Computed values

| crystal | case | method | remark | momentum-transfer cross section (at 100 eV) [Å²] | momentum-transfer cross section (at 300 eV) [Å²] | momentum-transfer cross section (at 1000 eV) [Å²] | momentum-transfer cross section (at 3000 eV) [Å²] |
|---|---|---|---|---|---|---|---|
| an isolated pair of neutral As and Os atoms | lowest electronic state found, classical scattering by the repulsive part of the potential, by centre-of-mass energy | scalar-relativistic ωB97M-V | not checked against measurements | 4.68 | 3.05 | 1.73 | 0.967 |